Computed values

a free-standing (001) film of 6 cation layers cut from polar orthorhombic (Pca21) Hf0.5Zr0.5O2 (polar axis c, Hf and Zr in alternate planes, 1×2 cell, with 2 × (OH⁻ added on the positive face and H⁺ added on the negative face), doped with 2 Ga for Hf and 1 O vacancy per 53 Å² cell, dopants in the middle layers) was studied in one-shot HSE06 on r²SCAN+rVV10 orbitals and geometries (remark: not checked against measurements; the doped film is only metastable; includes a lasting rearrangement of the host; includes a rearrangement of a face), where its energy of solution per Ga ion, β-Ga₂O₃ taken up, monoclinic HfO₂ given off equals 0.602 eV per Ga.